Relaxed structures from a DFT study of an adatom of Sb on free-standing monolayer GaSe

They can include metastable forms and reference structures, such as a clean host or a free molecule. Learned potentials proposed many of the starting structures, and made any amorphous part.

A slab (Ga72SbSe72, charge +2, net moment 1 μB), relaxed in r2SCAN+rVV10:
145
Lattice="22.5035 0 0 -11.2517 19.4886 0 0 0 21" pbc="T T F"
Se -9.31 18.367 7.207
Se -0.005 2.204 7.266
Se 3.76 2.17 7.334
Se 7.503 2.165 7.331
Se 11.243 2.164 7.328
Se 14.978 2.167 7.315
Se 18.716 2.186 7.262
Se -1.883 5.442 7.302
Se 5.63 5.416 7.335
Se 9.375 5.414 7.331
Se 13.119 5.418 7.326
Se 16.864 5.434 7.316
Se -3.753 8.67 7.333
Se 0.002 8.664 7.335
Se 3.752 8.661 7.336
Se 7.501 8.661 7.334
Se 11.25 8.662 7.331
Se 14.999 8.67 7.329
Se -5.621 11.907 7.335
Se -1.872 11.908 7.338
Se 1.878 11.908 7.339
Se 5.627 11.908 7.336
Se 9.376 11.904 7.335
Se 13.128 11.908 7.331
Se -7.483 15.14 7.322
Se 11.251 15.146 7.334
Se -3.74 15.151 7.333
Se 0.003 15.155 7.337
Se 3.749 15.154 7.335
Se -5.602 18.398 7.321
Se -1.871 18.402 7.334
Se 1.867 18.403 7.332
Se 5.597 18.397 7.301
Se 9.341 18.39 7.269
Se 1.881 5.419 7.353
Se 7.499 15.15 7.354
Ga -11.207 19.464 8.231
Ga 18.713 0.022 8.39
Ga 1.874 3.244 8.439
Ga 20.589 3.27 8.39
Ga -9.353 16.228 8.442
Ga 9.379 16.243 8.441
Ga -7.479 19.473 8.442
Ga 7.519 0.002 8.495
Ga 11.247 0.004 8.497
Ga 14.979 0.007 8.481
Ga 5.652 3.26 8.493
Ga 9.379 3.254 8.495
Ga 13.105 3.258 8.488
Ga 16.837 3.272 8.451
Ga -0.009 6.51 8.486
Ga 3.774 6.51 8.501
Ga 7.511 6.5 8.497
Ga 11.247 6.499 8.495
Ga 14.982 6.51 8.489
Ga 18.735 6.512 8.481
Ga -1.877 9.749 8.499
Ga 1.879 9.747 8.5
Ga 5.631 9.741 8.498
Ga 9.378 9.733 8.498
Ga 13.123 9.739 8.496
Ga 16.872 9.746 8.499
Ga -3.746 12.988 8.501
Ga 0.001 12.991 8.502
Ga 3.75 12.987 8.5
Ga 7.501 12.965 8.501
Ga 11.254 12.963 8.495
Ga 15.009 12.976 8.496
Ga -5.608 16.23 8.487
Ga -1.869 16.238 8.5
Ga 1.87 16.239 8.497
Ga 5.609 16.24 8.485
Ga -11.088 19.397 10.631
Ga 18.592 0.099 10.817
Ga 20.461 3.336 10.818
Ga 7.521 0.002 10.927
Ga 11.247 0.004 10.931
Ga 14.968 0.012 10.916
Ga 2.078 3.341 10.887
Ga 5.683 3.267 10.927
Ga 9.385 3.255 10.929
Ga 13.098 3.261 10.921
Ga 16.784 3.302 10.888
Ga -0.004 6.504 10.915
Ga 3.789 6.521 10.934
Ga 7.517 6.501 10.931
Ga 11.248 6.498 10.928
Ga 14.977 6.515 10.922
Ga 18.724 6.52 10.917
Ga -1.876 9.747 10.931
Ga 1.879 9.746 10.933
Ga 5.632 9.74 10.932
Ga 9.38 9.728 10.931
Ga 13.125 9.733 10.929
Ga 16.871 9.747 10.932
Ga 7.498 12.946 10.935
Ga 11.264 12.934 10.928
Ga -3.745 12.988 10.934
Ga 0.002 12.991 10.935
Ga 3.751 12.988 10.933
Ga 15.01 12.974 10.928
Ga 9.397 16.019 10.89
Ga -9.347 16.198 10.88
Ga -5.607 16.229 10.918
Ga -1.869 16.238 10.934
Ga 1.872 16.239 10.93
Ga 5.616 16.239 10.915
Ga -7.449 19.484 10.88
Se 9.397 18.487 11.848
Se -0.061 2.108 11.852
Se -9.377 18.407 12.023
Se 3.787 2.146 12.089
Se 7.514 2.162 12.101
Se 11.247 2.167 12.097
Se 14.981 2.174 12.082
Se 18.697 2.196 12.051
Se -1.886 5.4 12.077
Se 1.882 5.418 12.097
Se 5.637 5.415 12.103
Se 9.379 5.414 12.097
Se 13.121 5.416 12.091
Se 16.86 5.427 12.083
Se 0 8.648 12.093
Se -3.752 8.66 12.095
Se 3.754 8.665 12.105
Se 7.503 8.66 12.099
Se 11.252 8.659 12.098
Se 14.999 8.664 12.098
Se -5.623 11.909 12.1
Se -1.871 11.905 12.1
Se 1.878 11.907 12.099
Se 5.624 11.905 12.105
Se 9.381 11.898 12.103
Se 13.136 11.899 12.102
Se 7.5 15.149 12.097
Se 11.287 15.135 12.09
Se -7.499 15.159 12.079
Se -3.748 15.156 12.097
Se 0.006 15.157 12.099
Se 3.762 15.164 12.093
Se -5.625 18.404 12.078
Se -1.873 18.404 12.099
Se 1.876 18.407 12.094
Se 5.631 18.421 12.077
Sb 21.535 0.556 13.793

A slab (Ga72SbSe72, net moment 1 μB), relaxed in r2SCAN+rVV10:
145
Lattice="22.5035 0 0 -11.2517 19.4886 0 0 0 21" pbc="T T F"
Se -0.001 2.176 6.933
Se 3.751 2.161 6.949
Se 7.502 2.162 6.945
Se 11.252 2.162 6.945
Se 15.002 2.161 6.949
Se 18.755 2.176 6.933
Se 1.875 5.415 6.943
Se 5.626 5.41 6.945
Se 9.377 5.41 6.945
Se 13.128 5.41 6.945
Se 16.879 5.415 6.943
Se -3.749 8.657 6.95
Se 3.749 8.658 6.947
Se 7.501 8.658 6.944
Se 11.253 8.658 6.944
Se 15.004 8.658 6.947
Se -5.624 11.906 6.948
Se 1.874 11.906 6.948
Se 5.622 11.903 6.944
Se 13.131 11.903 6.944
Se 7.486 15.144 6.916
Se 11.268 15.143 6.916
Se -3.75 15.154 6.949
Se 0 15.154 6.949
Se -9.365 18.398 6.932
Se -5.623 18.403 6.947
Se -1.875 18.402 6.948
Se 1.873 18.403 6.947
Se 5.615 18.398 6.932
Se -1.875 5.403 6.966
Se -0.001 8.657 6.95
Se -1.875 11.906 6.95
Se 9.377 11.907 6.951
Se -7.502 15.156 6.955
Se 3.752 15.156 6.955
Se 9.377 18.397 6.99
Ga 0.026 0.014 8.083
Ga 18.727 0.014 8.083
Ga 5.628 3.246 8.105
Ga 9.377 3.245 8.105
Ga 13.126 3.246 8.105
Ga 20.629 3.234 8.123
Ga 1.877 3.251 8.107
Ga 16.877 3.251 8.107
Ga 0.003 6.494 8.113
Ga 3.751 6.493 8.106
Ga 7.501 6.493 8.105
Ga 11.252 6.493 8.105
Ga 15.003 6.493 8.106
Ga 18.75 6.494 8.113
Ga -5.625 9.741 8.109
Ga -1.875 9.741 8.111
Ga 1.875 9.741 8.109
Ga 5.626 9.739 8.106
Ga 9.377 9.738 8.105
Ga 13.128 9.739 8.106
Ga -3.75 12.989 8.11
Ga 0 12.989 8.11
Ga 3.75 12.986 8.108
Ga 7.495 12.989 8.103
Ga 11.258 12.989 8.103
Ga 15.003 12.986 8.108
Ga -5.623 16.238 8.109
Ga -1.875 16.237 8.109
Ga 1.873 16.238 8.109
Ga 5.634 16.237 8.104
Ga 9.377 16.187 8.078
Ga 13.12 16.237 8.104
Ga -7.498 19.484 8.107
Ga -3.749 19.486 8.107
Ga -0.001 19.486 8.107
Ga 3.748 19.484 8.107
Ga 7.503 -0.002 10.539
Ga 11.25 -0.002 10.539
Ga 0.094 0.072 10.511
Ga 18.659 0.072 10.511
Ga 1.867 3.244 10.541
Ga 5.627 3.246 10.536
Ga 9.377 3.245 10.537
Ga 13.127 3.246 10.536
Ga 16.886 3.244 10.54
Ga 0.003 6.493 10.544
Ga 3.751 6.492 10.537
Ga 7.501 6.493 10.536
Ga 11.252 6.493 10.536
Ga 15.003 6.492 10.537
Ga 18.751 6.493 10.544
Ga -5.626 9.741 10.541
Ga -1.875 9.741 10.543
Ga 1.876 9.741 10.54
Ga 5.627 9.74 10.537
Ga 9.377 9.739 10.535
Ga 13.127 9.74 10.537
Ga -3.75 12.989 10.541
Ga 0 12.989 10.541
Ga 3.753 12.988 10.539
Ga 7.499 12.994 10.537
Ga 11.255 12.994 10.537
Ga 15.001 12.988 10.539
Ga 9.377 16.122 10.508
Ga -5.625 16.239 10.54
Ga -1.875 16.237 10.541
Ga 1.875 16.239 10.54
Ga 5.642 16.239 10.54
Ga 13.112 16.238 10.54
Ga -7.494 19.484 10.542
Ga 3.744 19.484 10.541
Ga 20.629 3.23 10.562
Se 9.377 18.409 11.518
Se 0.006 2.171 11.745
Se 3.752 2.163 11.693
Se 7.502 2.163 11.698
Se 11.252 2.163 11.698
Se 15.002 2.163 11.693
Se 18.748 2.17 11.745
Se -1.875 5.408 11.7
Se 1.879 5.41 11.7
Se 5.627 5.41 11.697
Se 9.377 5.411 11.696
Se 13.127 5.41 11.697
Se 16.875 5.41 11.7
Se -3.751 8.659 11.702
Se 0.001 8.659 11.702
Se 3.752 8.657 11.697
Se 7.502 8.658 11.697
Se 11.252 8.658 11.697
Se 15.002 8.657 11.697
Se -5.627 11.908 11.7
Se -1.875 11.907 11.701
Se 1.877 11.908 11.7
Se 5.627 11.905 11.697
Se 9.377 11.907 11.689
Se 13.126 11.905 11.697
Se 7.499 15.147 11.727
Se 11.255 15.147 11.727
Se -7.507 15.158 11.692
Se -3.751 15.154 11.701
Se 0.001 15.154 11.701
Se 3.758 15.159 11.692
Se -9.372 18.404 11.713
Se -5.621 18.403 11.701
Se -1.875 18.403 11.699
Se 1.872 18.403 11.701
Se 5.622 18.404 11.713
Sb 9.374 18.657 14.084

A slab (Ga72SbSe72, charge +1, net moment 2 μB), relaxed in r2SCAN+rVV10:
145
Lattice="22.5035 0 0 -11.2517 19.4886 0 0 0 21" pbc="T T F"
Se -0.006 2.188 6.978
Se 3.757 2.188 6.978
Se 7.506 2.168 7.01
Se 11.254 2.167 7.005
Se 15 2.166 7.005
Se 18.749 2.168 7.009
Se -1.879 5.42 7.005
Se 1.875 5.419 7.008
Se 5.63 5.42 7.006
Se 9.378 5.415 7.005
Se 13.127 5.414 7.005
Se 16.876 5.415 7.005
Se -3.75 8.662 7.005
Se 0 8.663 7.006
Se 3.751 8.663 7.007
Se 7.501 8.662 7.006
Se 11.251 8.659 7.005
Se 15.002 8.659 7.005
Se -5.623 11.903 7.004
Se -1.874 11.909 7.005
Se 1.876 11.91 7.007
Se 5.625 11.909 7.006
Se 9.373 11.903 7.006
Se 13.127 11.904 7.009
Se -7.485 15.141 6.976
Se 11.235 15.141 6.978
Se -3.746 15.155 7.007
Se 0.002 15.157 7.006
Se 3.749 15.157 7.006
Se 7.496 15.155 7.008
Se -9.376 18.406 7.033
Se -5.603 18.4 6.976
Se -1.868 18.406 7.005
Se 1.875 18.406 7.006
Se 5.619 18.406 7.005
Se 9.354 18.4 6.978
Ga 3.789 0.022 8.094
Ga 22.466 0.022 8.096
Ga 1.875 3.254 8.147
Ga -5.621 16.238 8.145
Ga 9.371 16.238 8.147
Ga 13.127 16.196 8.093
Ga 7.517 0.002 8.159
Ga 11.259 0.004 8.167
Ga 14.996 0.004 8.167
Ga 18.737 0.003 8.16
Ga 5.636 3.261 8.16
Ga 9.387 3.254 8.167
Ga 13.127 3.251 8.167
Ga 16.867 3.254 8.167
Ga 20.618 3.26 8.16
Ga -0.004 6.503 8.166
Ga 3.755 6.503 8.167
Ga 7.509 6.5 8.168
Ga 11.254 6.495 8.167
Ga 15 6.495 8.167
Ga 18.746 6.5 8.167
Ga -1.876 9.744 8.167
Ga 1.875 9.746 8.168
Ga 5.627 9.744 8.168
Ga 9.377 9.736 8.168
Ga 13.127 9.732 8.167
Ga 16.877 9.736 8.167
Ga -3.747 12.985 8.165
Ga 0.002 12.991 8.167
Ga 3.749 12.992 8.168
Ga 7.497 12.985 8.166
Ga 11.246 12.978 8.159
Ga 15.008 12.978 8.159
Ga -1.867 16.241 8.165
Ga 1.875 16.241 8.168
Ga 5.618 16.241 8.166
Ga 3.928 0.104 10.518
Ga 22.325 0.103 10.52
Ga 13.127 16.034 10.517
Ga 7.537 0.008 10.595
Ga 11.261 0.005 10.599
Ga 14.993 0.005 10.599
Ga 18.718 0.008 10.596
Ga 1.876 3.257 10.581
Ga 5.651 3.274 10.596
Ga 9.391 3.256 10.599
Ga 13.127 3.252 10.6
Ga 16.863 3.256 10.599
Ga 20.603 3.275 10.596
Ga -0.004 6.503 10.597
Ga 3.755 6.503 10.598
Ga 7.511 6.502 10.6
Ga 11.255 6.494 10.6
Ga 14.999 6.494 10.599
Ga 18.744 6.502 10.599
Ga -1.876 9.744 10.6
Ga 1.875 9.746 10.6
Ga 5.626 9.744 10.601
Ga 9.376 9.733 10.6
Ga 13.127 9.728 10.598
Ga 16.878 9.733 10.599
Ga -3.746 12.985 10.596
Ga 0.002 12.992 10.599
Ga 3.749 12.992 10.6
Ga 7.497 12.985 10.598
Ga 11.241 12.958 10.596
Ga 15.013 12.958 10.595
Ga -5.618 16.236 10.579
Ga -1.867 16.241 10.596
Ga 1.875 16.241 10.6
Ga 5.618 16.241 10.597
Ga 9.369 16.236 10.581
Se -9.376 18.405 11.428
Se -0.006 2.178 11.763
Se 3.757 2.178 11.764
Se 7.508 2.169 11.757
Se 11.255 2.167 11.764
Se 14.999 2.167 11.764
Se 18.746 2.169 11.757
Se -1.879 5.422 11.764
Se 1.875 5.407 11.752
Se 5.63 5.421 11.764
Se 9.379 5.415 11.764
Se 13.127 5.413 11.763
Se 16.875 5.415 11.764
Se -3.75 8.662 11.764
Se 0.001 8.662 11.762
Se 3.75 8.662 11.763
Se 7.501 8.662 11.765
Se 11.252 8.659 11.764
Se 15.003 8.659 11.764
Se -5.621 11.902 11.763
Se -1.875 11.91 11.762
Se 1.875 11.91 11.762
Se 5.626 11.911 11.763
Se 9.372 11.902 11.764
Se 13.127 11.903 11.757
Se -7.493 15.147 11.762
Se 11.244 15.147 11.764
Se -3.756 15.161 11.75
Se -0.001 15.157 11.762
Se 3.751 15.157 11.763
Se 7.507 15.161 11.752
Se -5.612 18.404 11.762
Se -1.866 18.405 11.763
Se 1.875 18.406 11.764
Se 5.617 18.406 11.764
Se 9.363 18.405 11.764
Sb -9.361 18.401 14.024

A slab (Ga72SbSe72, charge +1), relaxed in r2SCAN+rVV10:
145
Lattice="22.5035 0 0 -11.2517 19.4886 0 0 0 21" pbc="T T F"
Se 0.012 2.191 7.229
Se 3.78 2.181 7.176
Se 7.528 2.162 7.196
Se 11.268 2.166 7.215
Se 15.012 2.17 7.229
Se 18.76 2.177 7.245
Se 1.875 5.43 7.222
Se 5.637 5.439 7.195
Se 9.391 5.422 7.21
Se 13.14 5.42 7.234
Se 3.747 8.669 7.224
Se 7.51 8.676 7.214
Se 11.264 8.669 7.233
Se 1.863 11.904 7.235
Se 5.62 11.909 7.218
Se 9.385 11.916 7.228
Se -0.011 15.15 7.235
Se 7.487 15.145 7.204
Se 3.737 15.15 7.217
Se 11.265 15.158 7.244
Se -9.349 18.404 7.229
Se -5.612 18.398 7.223
Se -1.871 18.399 7.225
Se 1.871 18.401 7.218
Se 5.607 18.4 7.205
Se 9.338 18.384 7.156
Se -1.879 5.407 7.283
Se 16.883 5.419 7.258
Se -3.753 8.658 7.269
Se -0.01 8.657 7.254
Se 15.009 8.665 7.259
Se -5.63 11.909 7.269
Se -1.887 11.903 7.258
Se 13.134 11.911 7.258
Se -7.508 15.158 7.282
Se -3.76 15.152 7.254
Ga 1.926 3.264 8.347
Ga 5.668 3.272 8.338
Ga 11.217 19.469 8.258
Ga 3.788 0.034 8.351
Ga 7.518 0.008 8.378
Ga 11.255 0.003 8.38
Ga 14.99 0 8.38
Ga -1.867 3.236 8.402
Ga 9.395 3.256 8.367
Ga 13.131 3.253 8.387
Ga 16.868 3.253 8.407
Ga 0.008 6.5 8.41
Ga 3.766 6.508 8.376
Ga 7.518 6.509 8.367
Ga 11.259 6.501 8.387
Ga 15 6.5 8.415
Ga 18.742 6.502 8.433
Ga -1.878 9.744 8.425
Ga 1.875 9.744 8.399
Ga 5.63 9.746 8.379
Ga 9.383 9.746 8.386
Ga 13.129 9.741 8.414
Ga 16.876 9.743 8.431
Ga -3.753 12.99 8.425
Ga -0.005 12.989 8.405
Ga 3.744 12.987 8.384
Ga 7.495 12.983 8.379
Ga 11.251 12.982 8.405
Ga 15.001 12.981 8.431
Ga -5.618 16.245 8.411
Ga -1.875 16.241 8.399
Ga 1.867 16.237 8.384
Ga 5.611 16.232 8.369
Ga 9.356 16.226 8.352
Ga -9.383 16.255 8.4
Ga 7.478 19.478 8.351
Ga 11.121 19.415 10.668
Ga 7.526 0.015 10.812
Ga 11.254 0.004 10.813
Ga 3.862 0.093 10.78
Ga 2.015 3.299 10.776
Ga 5.676 3.278 10.768
Ga 9.396 3.258 10.799
Ga 13.123 3.251 10.82
Ga 16.846 3.25 10.84
Ga 0.01 6.493 10.84
Ga 3.777 6.512 10.81
Ga 7.519 6.508 10.798
Ga 11.257 6.499 10.819
Ga 14.996 6.498 10.848
Ga 1.878 9.742 10.831
Ga 5.631 9.745 10.811
Ga 9.378 9.74 10.818
Ga 13.125 9.738 10.847
Ga -0.003 12.99 10.837
Ga 3.744 12.985 10.816
Ga 7.49 12.98 10.81
Ga 11.24 12.965 10.838
Ga 13.086 16.113 10.848
Ga -1.876 16.244 10.832
Ga 1.866 16.237 10.816
Ga 5.605 16.228 10.802
Ga 9.331 16.217 10.784
Ga -5.624 16.252 10.841
Ga 3.733 19.485 10.812
Ga 7.459 19.459 10.784
Ga 20.497 3.275 10.852
Ga 18.735 6.503 10.865
Ga -1.875 9.742 10.857
Ga 16.875 9.742 10.865
Ga -3.752 12.993 10.857
Ga 15 12.973 10.864
Se 0.076 2.118 11.861
Se -9.382 18.496 11.862
Se 18.715 2.121 12.009
Se 3.817 2.204 11.99
Se 7.518 2.182 11.957
Se 11.252 2.167 11.974
Se 14.987 2.154 11.99
Se -1.869 5.402 12.021
Se 1.902 5.411 11.986
Se 5.648 5.421 11.957
Se 9.379 5.415 11.968
Se 13.12 5.409 11.992
Se 16.869 5.404 12.018
Se 0.008 8.649 12.005
Se -3.749 8.661 12.029
Se 3.761 8.662 11.982
Se 7.503 8.661 11.973
Se 11.244 8.658 11.992
Se 14.996 8.659 12.017
Se -5.627 11.912 12.028
Se -1.873 11.911 12.012
Se 1.876 11.905 11.99
Se 5.621 11.906 11.976
Se 9.36 11.903 11.987
Se 13.114 11.907 12.016
Se 7.482 15.15 11.967
Se 11.196 15.148 12.008
Se -7.509 15.168 12.021
Se -3.758 15.171 12.006
Se -0.003 15.16 11.99
Se 3.742 15.152 11.974
Se -5.616 18.43 11.989
Se -1.871 18.415 11.982
Se 1.869 18.403 11.977
Se 5.609 18.393 11.967
Se 9.343 18.386 11.957
Sb 0.968 0.562 13.844

A slab (Ga72SbSe72, charge +2, net moment 1 μB), relaxed in HSE06:
145
Lattice="22.6561 0 0 -11.328 19.6207 0 0 0 21" pbc="T T F"
Se -9.373 18.492 7.205
Se -0.005 2.219 7.282
Se 3.786 2.188 7.338
Se 7.553 2.183 7.328
Se 11.317 2.181 7.323
Se 15.08 2.183 7.314
Se 18.842 2.201 7.26
Se -1.894 5.481 7.304
Se 5.667 5.456 7.342
Se 9.436 5.454 7.331
Se 13.205 5.457 7.319
Se 16.978 5.47 7.315
Se -3.778 8.73 7.327
Se 0.005 8.723 7.34
Se 3.779 8.72 7.348
Se 7.55 8.721 7.343
Se 11.323 8.722 7.331
Se 15.098 8.729 7.323
Se -5.66 11.988 7.327
Se -1.882 11.988 7.334
Se 1.894 11.987 7.345
Se 5.666 11.988 7.348
Se 9.437 11.985 7.342
Se 13.214 11.989 7.328
Se -7.536 15.243 7.318
Se 11.325 15.248 7.34
Se -3.765 15.254 7.324
Se 0.005 15.256 7.334
Se 3.777 15.254 7.34
Se -5.642 18.526 7.318
Se -1.884 18.528 7.327
Se 1.879 18.527 7.327
Se 5.635 18.521 7.305
Se 9.404 18.514 7.278
Se 1.896 5.457 7.361
Se 7.551 15.25 7.362
Ga -11.28 19.592 8.225
Ga 18.836 0.026 8.387
Ga 1.89 3.269 8.44
Ga 16.95 3.293 8.445
Ga 20.721 3.296 8.387
Ga -9.416 16.338 8.436
Ga 9.442 16.351 8.443
Ga -7.53 19.607 8.436
Ga 7.571 0.004 8.481
Ga 11.322 0.005 8.483
Ga 15.077 0.008 8.472
Ga 5.694 3.284 8.491
Ga 9.442 3.278 8.484
Ga 13.192 3.283 8.475
Ga 7.563 6.545 8.497
Ga 11.322 6.544 8.485
Ga -0.007 6.555 8.485
Ga 3.801 6.555 8.506
Ga 15.081 6.555 8.475
Ga 18.86 6.56 8.472
Ga -1.89 9.815 8.489
Ga 1.893 9.813 8.502
Ga 5.67 9.807 8.504
Ga 9.441 9.799 8.497
Ga 13.211 9.805 8.485
Ga 16.985 9.813 8.484
Ga 11.33 13.047 8.491
Ga -3.771 13.076 8.485
Ga 0.002 13.079 8.494
Ga 3.776 13.075 8.502
Ga 7.552 13.052 8.507
Ga 15.11 13.062 8.482
Ga -5.645 16.339 8.471
Ga -1.882 16.348 8.485
Ga 1.883 16.35 8.489
Ga 5.647 16.349 8.485
Ga -11.161 19.516 10.648
Ga 18.711 0.108 10.839
Ga 20.585 3.364 10.838
Ga 7.574 0.003 10.938
Ga 11.321 0.006 10.941
Ga 15.063 0.014 10.931
Ga 5.728 3.291 10.949
Ga 9.449 3.279 10.942
Ga 13.183 3.286 10.932
Ga 16.895 3.325 10.908
Ga 2.108 3.372 10.914
Ga -0.004 6.549 10.939
Ga 11.323 6.543 10.943
Ga 15.074 6.56 10.932
Ga 18.848 6.568 10.932
Ga -1.89 9.814 10.946
Ga 13.213 9.798 10.943
Ga 16.984 9.813 10.941
Ga 11.341 13.014 10.95
Ga -3.77 13.076 10.942
Ga 15.112 13.06 10.938
Ga 9.461 16.115 10.917
Ga -9.408 16.305 10.899
Ga -5.643 16.338 10.927
Ga -1.881 16.348 10.942
Ga 5.653 16.348 10.939
Ga 1.884 16.35 10.946
Ga -7.499 19.616 10.898
Ga 7.569 6.546 10.955
Ga 3.818 6.569 10.965
Ga 1.892 9.812 10.958
Ga 5.672 9.806 10.962
Ga 9.443 9.793 10.955
Ga 7.549 13.03 10.965
Ga 0.001 13.079 10.95
Ga 3.776 13.076 10.958
Se -0.071 2.111 11.863
Se 9.463 18.625 11.876
Se -9.44 18.53 12.043
Se 3.82 2.159 12.108
Se 7.57 2.175 12.111
Se 11.324 2.181 12.102
Se 15.077 2.19 12.09
Se 18.818 2.214 12.073
Se -1.905 5.441 12.09
Se 9.445 5.449 12.108
Se 1.895 5.458 12.12
Se 5.679 5.451 12.122
Se 13.209 5.454 12.098
Se 16.969 5.467 12.09
Se -3.78 8.722 12.102
Se -0.003 8.708 12.107
Se 3.779 8.726 12.128
Se 7.556 8.718 12.119
Se 11.331 8.716 12.108
Se 15.101 8.723 12.102
Se -5.66 11.989 12.102
Se -1.886 11.987 12.105
Se 1.888 11.99 12.114
Se 5.66 11.985 12.127
Se 9.447 11.976 12.123
Se 13.229 11.977 12.111
Se 11.368 15.231 12.108
Se -7.546 15.259 12.084
Se -3.773 15.258 12.098
Se 0.004 15.261 12.105
Se 3.784 15.268 12.107
Se 7.548 15.25 12.12
Se -5.66 18.527 12.082
Se -1.886 18.528 12.101
Se 1.884 18.534 12.101
Se 5.662 18.549 12.088
Sb 21.699 0.561 13.795

A slab (Ga72SbSe72, charge +1, net moment 2 μB), relaxed in HSE06:
145
Lattice="22.6561 0 0 -11.328 19.6207 0 0 0 21" pbc="T T F"
Se 3.783 2.201 6.95
Se -5.643 18.526 6.95
Se 9.42 18.526 6.95
Se -0.005 2.2 6.95
Se 7.557 2.183 6.976
Se 11.331 2.181 6.972
Se 15.103 2.181 6.972
Se 18.876 2.183 6.976
Se -1.891 5.456 6.973
Se 1.889 5.456 6.975
Se 5.668 5.456 6.973
Se 9.443 5.452 6.972
Se 13.217 5.45 6.972
Se 16.991 5.452 6.972
Se -3.775 8.72 6.973
Se 0 8.722 6.974
Se 3.777 8.722 6.974
Se 7.553 8.72 6.973
Se 11.328 8.718 6.972
Se 15.105 8.718 6.972
Se -5.661 11.984 6.972
Se -1.886 11.989 6.974
Se 1.889 11.99 6.974
Se 5.663 11.989 6.974
Se 9.438 11.984 6.973
Se 13.217 11.985 6.975
Se -7.537 15.245 6.95
Se 11.314 15.246 6.95
Se -3.771 15.258 6.974
Se 0.002 15.26 6.973
Se 3.775 15.26 6.974
Se 7.548 15.258 6.974
Se -9.439 18.532 7.004
Se -1.881 18.531 6.972
Se 1.889 18.531 6.973
Se 5.658 18.531 6.972
Ga 3.813 0.021 8.062
Ga 7.569 0.004 8.12
Ga 11.335 0.004 8.127
Ga 15.098 0.004 8.127
Ga 18.864 0.004 8.12
Ga 22.621 0.021 8.062
Ga 1.889 3.277 8.109
Ga 5.676 3.283 8.121
Ga 9.451 3.276 8.127
Ga 13.217 3.273 8.127
Ga 16.982 3.276 8.127
Ga 20.757 3.283 8.121
Ga -0.004 6.547 8.127
Ga 3.781 6.547 8.127
Ga 7.56 6.544 8.128
Ga 11.331 6.539 8.128
Ga 15.102 6.539 8.127
Ga 18.873 6.544 8.127
Ga -1.888 9.81 8.128
Ga 1.889 9.812 8.128
Ga 5.665 9.81 8.129
Ga 9.441 9.802 8.128
Ga 13.217 9.798 8.127
Ga 16.992 9.802 8.127
Ga -3.772 13.073 8.126
Ga 0.002 13.08 8.128
Ga 3.775 13.08 8.128
Ga 7.549 13.073 8.126
Ga 11.324 13.064 8.121
Ga 15.109 13.064 8.121
Ga -5.657 16.347 8.109
Ga 9.434 16.347 8.109
Ga 13.217 16.311 8.061
Ga -1.879 16.351 8.126
Ga 1.889 16.351 8.128
Ga 5.657 16.351 8.126
Ga 3.951 0.101 10.512
Ga 22.482 0.101 10.513
Ga 13.217 16.148 10.511
Ga 7.591 0.01 10.581
Ga 11.339 0.006 10.584
Ga 15.094 0.006 10.584
Ga 18.843 0.01 10.581
Ga 1.889 3.282 10.566
Ga 5.693 3.298 10.581
Ga 9.456 3.279 10.584
Ga 13.217 3.274 10.585
Ga 16.978 3.279 10.584
Ga 20.74 3.298 10.581
Ga -0.004 6.548 10.582
Ga 3.781 6.548 10.583
Ga 7.563 6.546 10.584
Ga 11.332 6.538 10.585
Ga 15.101 6.538 10.585
Ga 18.87 6.546 10.584
Ga -1.888 9.81 10.585
Ga 1.889 9.812 10.585
Ga 5.665 9.81 10.585
Ga 9.441 9.799 10.584
Ga 13.217 9.793 10.584
Ga 16.993 9.799 10.584
Ga 11.319 13.042 10.581
Ga 15.114 13.042 10.581
Ga -3.771 13.073 10.582
Ga 0.002 13.079 10.585
Ga 3.775 13.079 10.585
Ga 7.548 13.073 10.582
Ga -5.653 16.344 10.566
Ga 9.43 16.344 10.566
Ga -1.879 16.351 10.582
Ga 1.889 16.351 10.585
Ga 5.656 16.351 10.582
Se -9.439 18.531 11.452
Se -0.007 2.196 11.741
Se 3.785 2.196 11.741
Se 7.56 2.184 11.737
Se 11.332 2.182 11.742
Se 15.101 2.182 11.742
Se 18.873 2.184 11.737
Se 1.889 5.445 11.731
Se -1.892 5.459 11.742
Se 5.67 5.459 11.742
Se 9.444 5.452 11.743
Se 13.217 5.45 11.742
Se 16.99 5.452 11.742
Se -3.775 8.72 11.742
Se 0.001 8.72 11.741
Se 3.776 8.721 11.741
Se 7.553 8.72 11.743
Se 11.328 8.717 11.743
Se 15.105 8.717 11.742
Se -5.658 11.982 11.742
Se -1.887 11.991 11.741
Se 1.889 11.991 11.741
Se 5.664 11.991 11.741
Se 9.436 11.982 11.742
Se 13.217 11.981 11.738
Se -7.542 15.245 11.741
Se 11.319 15.245 11.741
Se -3.78 15.263 11.731
Se 0 15.26 11.741
Se 3.777 15.26 11.741
Se 7.557 15.263 11.731
Se -5.645 18.529 11.741
Se -1.877 18.53 11.742
Se 1.889 18.53 11.742
Se 5.655 18.53 11.742
Se 9.422 18.529 11.741
Sb -9.437 18.529 14.05
